LaY5Al4 [P4/mmm] was studied in MACE-MPA-0 (machine-learned potential) (remark: without LO-TO splitting), where its highest optical phonon frequency at Γ equals 228 cm-1.